First-principles data

We ran HSE06 on the (100) surface of LiAuS2 (space group C2/m) (16.8 Å film) (remark: doubtful: two programs disagree under PBEsol) and found that its mean distance to the nearest neighbour is 2.392 Å and its shortest distance between two atoms is 2.350 Å. When the (010) surface of CoPTe (space group P21/c) (14.4 Å film) is calculated with r2SCAN, the work function is 4.80 eV. We ran HSE06 on the point defect V_Mo (q = 0) (site 2 of 3) in Mo3SSe7W (space group Pm, No. 6) (calculated in a cell of 24 atoms) and found that its calculated widest gap near the Fermi level is 0.400 eV and its calculated gap between filled and empty levels is 0.400 eV. We ran HSEsol on a (001)-oriented surface of InN3Sc2 (space group Cmcm, No. 63) (6.8 Å thick film) and found that its ionization energy is 4.73 eV. We ran r2SCAN+SOC on the point defect V_Se (q = 0) (site 7 of 8) in MoNbSe8W2 (space group Cm, No. 8) (24-atom supercell, elemental reference states) (remark: doubtful: it includes the strain energy of another functional's geometry) and found that its formation energy is 2.44 eV. When As3BiF4Sr4Zn4 (space group I4mm, No. 107) is calculated with r2SCAN (remark: doubtful), the hole mass (harmonic mean over directions) is 0.341 m_e. When CoFe5Mn2 (space group R3m, No. 160) is calculated with MEAM (force field), the bulk modulus is 168 GPa. We ran PBEsol on a (311) film of Al3Yb (thickness t ≈ 8 Å) and found that its lattice constant a is 5.910 Å, its lattice constant b is 19.60 Å, its mean distance to the nearest neighbour is 2.801 Å and its height between the outermost atoms is 6.742 Å. When Ge substituting for Si in Co3Si (space group Fm-3m) (1 in 8) is calculated with PBEsol, the substitution energy is 0.86 eV. We ran MS-B86bl on a (110)-oriented surface of NZr4 (space group Cmce, No. 64) (11.1 Å thick film) and found that its work function is 2.87 eV. When the (100) surface of ZrTiGe2O8 (space group Cmm2) (9.6 Å film) is calculated with HSE06, the ionization energy is 8.38 eV. We ran HSEsol on CrMg5O18Si6 (space group P-1, No. 2) (middle impurity pair) (remark: doubtful: it includes the strain energy of another functional's geometry) and found that its interaction energy of the pair (negative for attraction) is -0.046 eV. We ran PBEsol on In2MoO8Sn (space group Cmmm, No. 65) (remark: doubtful) and found that its mean electronic relative permittivity is 6.024 and its long-wavelength refractive index (mean over directions) is 2.454. We ran PBEsol on the point defect Te_S (5-fold site) in S4Sc3 (space group P-1, No. 2) (on 1 of 16 sublattice sites) and found that its density of states within about 0.4 eV of the Fermi level is 0.303 states/eV per atom. When GaAlAsSb (space group R3m) is calculated with HSE06, the calculated smallest direct gap is 0.478 eV and the hole mass (harmonic mean over directions) is 0.162 m_e. When full-Heusler AuBa2Sb is calculated with HSE06, the volume is 35.4 Å³ per atom. When a (100)-oriented surface of HRbS (space group Cmcm, No. 63) (12.2 Å thick film) is calculated with MS1 (remark: doubtful: it includes the strain energy of another functional's geometry), the surface energy is 0.16 J/m². When the point defect V_Al (q = 0) (site 2 of 2) in Al4BaO7 (space group C2/c, No. 15) (calculated in a cell of 48 atoms) is calculated with DSH, the calculated gap between filled and empty levels is 5.276 eV, the net spin moment of the cell is 3 μB and the largest spin moment on one atom is 0.815 μB. We ran HSE06 on Cl3IO4Pu4 (space group I4mm, No. 107) and found that its largest spin moment on one atom is 4.353 μB. When a (100)-oriented surface of CdO3Zn2 (space group I-4m2, No. 119) (8.3 Å thick film) is calculated with HSE06, the mean distance to the nearest neighbour is 1.970 Å, the distance between the film's outermost nuclei is 6.767 Å and the shortest distance between two atoms is 1.862 Å. We ran PBEsol on InS2Sc (space group P6_3/mmc, No. 194) (remark: doubtful: the gap is so narrow that the bands may be inverted) and found that its hole mass (harmonic mean over directions) is 0.257 m_e. When a neutral Mo-on-Te antisite (site 1 of 2) in ZrMo3S6Te2 (space group P3m1) (36-atom cell, from the pure elements) is calculated with r2SCAN+rVV10, the formation energy is 3.95 eV. We ran HSE06 on the point defect W_Mo (q = 0) (site 2 of 2) in Mo3Se8W (space group Imm2, No. 44) (24-atom supercell, elemental reference states) (remark: doubtful: it includes the strain energy of another functional's geometry) and found that its formation energy is 0.37 eV. We ran HSE06 on LiCrP2O7 (space group P21) and found that its calculated widest gap near the Fermi level is 4.656 eV, its calculated gap between filled and empty levels is 4.656 eV and its largest spin moment on one atom is 2.861 μB. When N substituting for O in Ra2FeTaO6 (space group Fm-3m) (1 in 24) is calculated with r2SCAN (remark: not the ground state), the net spin moment of the cell is 19 μB and the largest spin moment on one atom is 4.085 μB. When a neutral Te-on-V antisite (next to 3 Se and 3 Te) in Hf3V2Se9Te (space group P3m1) (45-atom cell, from the pure elements) is calculated with r2SCAN+D3(BJ) (remark: doubtful: it includes the strain energy of another functional's geometry), the formation energy is 2.40 eV. We ran PBEsol on a (11-20)-oriented surface of C2InSc4Sn (space group P-6m2, No. 187) (6.6 Å thick film) and found that its work function is 2.83 eV. When the point defect Al_Cu (q = 0) in Al9Cu2Pt4 (space group P-1, No. 2) (calculated in a cell of 30 atoms) is calculated with vdW-DF-cx, the density of states within about 0.4 eV of the Fermi level is 0.224 states/eV per atom. We ran PBEsol on Na substituting for Nb in NbRh (space group P4/mmm) (1 in 16) (remark: doubtful) and found that its substitution energy is 2.51 eV. We ran HSE06 on a (110)-oriented surface of Cs2STe2Zn2 (space group C2/m, No. 12) (4.1 Å thick film) and found that its electron affinity is 1.34 eV. When the point defect V_N (q = 0) in rock salt NSc (space group Fm-3m, No. 225) (calculated in a cell of 32 atoms) is calculated with TPSS, the density of states within about 0.4 eV of the Fermi level is 0.132 states/eV per atom. We ran HSE06 on Li3Ba3SbBi2 (space group P-62m) and found that its formation energy is -0.98 eV per atom.